Simulation summary

| Crystal | Symmetry | Case | Theory | Result |
|---|---|---|---|---|
| Ni3C | P6322 | - | r2SCAN | N(E) within ~0.4 eV of E_F 0.644 states/eV per atom |
| Y₃SnTe₂ | No. 71 | I at the Te position, 25% I doping | AM05 | N(E) within ~0.4 eV of E_F 0.433 states/eV per atom |
| Pd₂Cu₂Sn | No. 12 | Zn at the Pd position, sublattice concentration 1/12 | HSEsol | N(E) within ~0.4 eV of E_F 0.257 states/eV per atom |
| Fe₄MnSi₇ | No. 12 | dopants far apart | TPSS | N(E) within ~0.4 eV of E_F 0.382 states/eV per atom; degree of spin polarisation around E_F 10.36 %; net spin magnetisation per cell 7.519 Bohr magnetons; maximum site-projected spin moment 3.166 Bohr magnetons |
| HfAlC2 | P4/mmm | - | HSE12s | N(E) within ~0.4 eV of E_F 0.463 states/eV per atom |
| Hf3TiSe4Te4 | P3m1 | - | HSE06+D3(BJ) | N(E) within ~0.4 eV of E_F 0.211 states/eV per atom |
| HfGaAlTl | No. 22 | - | BEEF-vdW | N(E) within ~0.4 eV of E_F 0.303 states/eV per atom; formation energy referenced to the I4/mmm phases of HfGaAl₂ and HfGaTl₂ 48.42 meV per atom |
| Sc2PAs | R-3m | Sb substituting for P, 1 in 13 | HSE06 | N(E) within ~0.4 eV of E_F 0.095 states/eV per atom |